| compound | system | functional | net spin on all the Ga atoms [electrons] | net spin on all the Mn atoms [electrons] | net spin on all the O atoms [electrons] |
|---|---|---|---|---|---|
| beta-gallium oxide | Mn at the Ga position (MnGa), -1 charge state, spin-5/2, at the Ga site with 6 O neighbors at an average distance of 2.00 Å, near-Cs symmetry | PBEsol on HSE06 geometries | 0.08 | 4.47 | 0.46 |